First-principles data

formula & symmetry & functional & result \\
\hline
Cu$_2$S$_3$Si & Cmc2$_1$, No. 36 & r2SCAN & B$_0$ 88 GPa \\
AuBaGa$_2$Mg & Imm2, No. 44 & r2SCAN & bare conduction-electron plasma energy E$_p$ 4.34 eV; smallest principal value of unscreened ħω_p 4.13 eV; energy of the lowest plasmon mode 11.10 eV; α$_s$ (opaque sample) 41 %; luminous transmittance T$_{lum}$ for a 10 nm thin film 19 %; spectral width of the hyperbolic regime 0.00 eV \\
Na$_5$O$_4$Rh & C2/m, No. 12 & r2SCAN shifted to the HSE06 gap & principal refractive index at 589 nm (axis inclined 32° to c) 1.81; RI at 589 nm (vibration direction 52° from a) 2.12; refractive index at 589 nm for light polarized at 14° to b 2.39 \\
AgAu$_2$Ba$_8$Pt & P2/m, No. 10 & r2SCAN & electric field gradient (EFG) V$_{zz}$ at silver nuclei 2.08 ×10²¹ V/m²; silver electric field gradient (EFG) asymmetry parameter 0.34 \\
CuRbS$_3$U & Cmcm, No. 63 & r2SCAN & unsigned quadrupole coupling constant (QCC) of Cu 4.60 MHz; highest NQR transition frequency for Cu 2.38 MHz \\
La$_2$Mg$_3$Zn & R-3m, No. 166 & r2SCAN & real permittivity ε′ at 633 nm -11; imaginary part of the dielectric function at 633 nm 19 \\
V3Ni5Sb5 & C2 & r2SCAN & hole mass along the b-axis 0.85 m0; hole effective mass m$_h$* at 14° from [001] 1.5 m0; hole effective mass at 14 degrees from the direction perpendicular to the bc plane 7.0 m0 \\
BaNpRbS$_4$ & I4mm, No. 107 & r2SCAN+rVV10 & ab-plane effective electron mass 4.5 m0; electron effective mass along [001] 43 m0 \\